Task: estimate the PET-MAD-S 1.6 (machine-learned potential) result for the rocksalt PbTe(110) surface (space group Fm$\bar{3}$m) (9.3 Å thick film).
Answer: surface energy 0.27 J/m²

Q: What does PBEsol give for the (11-20) surface of TaSi3C4 (space group P3m1) (4.7 Å film)?
A: The surface energy is 2.42 J/m².

Task: estimate the PBE result for the VGe$_2$Sb(11$\bar{2}$0) surface (space group R3m) (5.5 Å thick film) (remark: doubtful: it includes the strain energy of another functional's geometry).
Answer: surface energy 0.46 J/m²

Task: estimate the PBEsol result for the (010) surface of Na2ZnSnO4 (space group C2/m) (7.9 Å film).
Answer: surface energy 1.33 J/m²

Task: estimate the MACE-MPA-0 (machine-learned potential) result for a (101)-oriented surface of barium nickel phosphide BaNi$_2$P$_2$ (space group I4/mmm) (11.3 Å thick film).
Answer: surface energy 0.85 J/m²

Q: What does PBEsol give for a (010)-oriented surface of palladium nickel silicide PdNiSi$_2$ (space group Pmc2$_1$) (11.7 Å thick film)?
A: The surface energy is 2.05 J/m².

Task: estimate the EAM (force field) result for the intermetallic NiMg(110) surface (space group Pm$\bar{3}$m) (6.4 Å thick film).
Answer: surface energy 0.82 J/m²

Q: What does PBE give for a (10$\bar{1}$0)-oriented surface of tantalum niobium carbide Ta$_2$NbC$_3$ (space group P$\bar{3}$m1) (8.1 Å thick film) (remark: doubtful: it includes the strain energy of another functional's geometry)?
A: The surface energy is 3.43 J/m².

Q: What does PBEsol give for a (10$\bar{1}$1)-oriented surface of calcium aluminum germanide CaAl$_2$Ge$_2$ (space group P$\bar{3}$m1) (9.7 Å thick film) (remark: doubtful: it includes the strain energy of another functional's geometry)?
A: The surface energy is 0.99 J/m².

Q: What does PET-MAD-S 1.6 (machine-learned potential) give for the (010) surface of RuTeSe (space group Pmn21) (12.3 Å film)?
A: The surface energy is 0.97 J/m².

Q: What does MACE-MPA-0+D3(BJ) (machine-learned potential) give for the CuPt-ordered InSb$_{0.5}$As$_{0.5}$(11$\bar{2}$0) surface (space group R3m) (4.5 Å thick film)?
A: The surface energy is 0.52 J/m².

Task: estimate the PBEsol+D3(BJ) result for a (0001)-oriented surface of indium copper oxide InCu$_3$O$_2$ (space group R$\bar{3}$m) (6.5 Å thick film) (remark: doubtful: it includes the strain energy of another functional's geometry).
Answer: surface energy 0.40 J/m²

Q: What does PET-MAD-S 1.6 (machine-learned potential) give for the ordered NaMgSb$_{0.5}$As$_{0.5}$(110) surface (space group Pmma) (9.0 Å thick film)?
A: The surface energy is 0.59 J/m².

Q: What does PET-OMAD-S (machine-learned potential) give for the (001) surface of Zr2TiN3 (space group I4/mmm) (6.8 Å film)?
A: The surface energy is 1.19 J/m².

Q: What does LDA give for a (100)-oriented surface of cadmium mercury telluride Cd$_2$HgTe$_3$ (space group I$\bar{4}$m2) (4.7 Å thick film) (remark: doubtful: it includes the strain energy of another functional's geometry)?
A: The surface energy is 0.34 J/m².

Q: What does BLYP give for the ordered TaW$_{0.5}$Mo$_{0.5}$N$_2$(010) surface (space group Cm) (6.1 Å thick film) (remark: doubtful: it includes the strain energy of another functional's geometry)?
A: The surface energy is 0.77 J/m².